Calculations on substitutional Mo on the Re site in ReO2F3 (rhenium dioxytrifluoride) [P2_1/c] (sublattice concentration 1/8) with r2SCAN yield a net spin moment of the cell of 1 μB and a largest spin moment on one atom of 0.760 μB.

Calculations on substitutional Hf on the Ca site in CaY3 [P6_3/mmc] (sublattice concentration 1/6) with vdW-DF2 (remark: doubtful: it includes the strain energy of another functional's geometry) yield a substitution energy of 0.03 eV.

With PBEsol, we obtain for the (001) AsRhTe surface [P2_13] (thickness t = 12.3 Å) a surface energy of 1.05 J/m2.

Calculations on substitutional Ni on the Pt site (4-fold site) in AlCa2Pt3Si4 [C222] (sublattice concentration 1/9) with r2SCAN yield a density of states within about 0.4 eV of the Fermi level of 0.344 states/eV per atom.